Computed values

Crystal	Symmetry	Case	Functional	Remark	Result
CaAl2Si2	P63/mmc	-	HSE06 hybrid DFT	-	density of electronic states g(E) within roughly 0.4 eV on either side of the Fermi level 0.111 states/eV per atom
(0001)-oriented La2Pd6Al surface	R-3m	11.6 Å thick	r2SCAN meta-GGA	-	γ_surf 1.00 J m⁻²
Sn2BiSbTe5	Cm	(010) surface, 12.4 Å film	HSE06 hybrid DFT	-	IP 4.79 eV
HfZrC	P3m1	N_C, 1/9 substitution	r2SCAN+D3(BJ)-ATM	-	substitution energy E_sub -1.96 eV
ordered AlP0.6As0.4	Cm	Sb_P (site 2 of 3), 1/15 substitution	r2SCAN meta-GGA	-	a 13.10 Å; cell parameter along the b axis 3.948 Å; lattice constant c 9.671 Å; mean distance between the dopant and its 4 nearest neighbours 2.597 Å; ΔV_atom/V_atom 1.457 %
Ga6AlAs7	I-4m2	Hg_Ga (site 3 of 3), 16.7% Hg doping	r2SCAN meta-GGA	-	theoretical widest gap in the density of states around EF 0.368 eV; theoretical HOMO-LUMO gap 0.000 eV
CoPt3Se8	R-3m	Pd_Pt, 16.7% Pd doping	BEEF-vdW	-	density of electronic states g(E) within roughly 0.4 eV on either side of the Fermi level 0.410 states/eV per atom
ordered ScTa0.5Nb0.5O4	P2	neutral V_O (site 4 of 4), 24 atoms per supercell, pure elements as reference	MACE-MPA-0 (machine-learned potential)	-	formation energy E_f 6.31 eV
SnGe3SeSTe2	Pm	-	PET-OMat-S (machine-learned potential)	-	S-wave velocity of the polycrystalline material 1.814 km/s; elastic Debye temperature θD 195.7 K
RbCuF3	I4/mcm	-	DFT (PBEsol)	-	volume per atom 13.8 Å3/atom
Ga2AlP2As	Fmmm	-	DFT (PBEsol)	-	density of electronic states g(E) within roughly 0.4 eV on either side of the Fermi level 0.432 states/eV per atom
RuIr2Co	I4/mmm	-	HSE06 hybrid DFT	doubtful: it includes the strain energy of another functional's geometry	formation energy per atom 0.02 eV atom⁻¹
NbMo3Se6Te2	P3m1	neutral Se_i, 36 atoms per supercell, pure elements as reference	OFR2	doubtful: it includes the strain energy of another functional's geometry	formation energy E_f 1.15 eV
La4YCu5	P4/mmm	-	PET-OMat-S (machine-learned potential)	-	elastic modulus C44 21.31 GPa; νH 0.336; polycrystalline longitudinal elastic wave velocity vl 3.525 km/s; S-wave velocity of the polycrystalline material 1.752 km/s; elastic Debye temperature θD 203.8 K
Zr3Ta2C5	C2/m	Hf_Ta, 1/6 substitution	DFT (PBEsol)	-	substitution energy E_sub -0.55 eV
(10-10)-oriented La3CoAl3Sn2 surface	P-62m	19.2 Å thick	vdW-DF-C09	-	workfunction 2.85 eV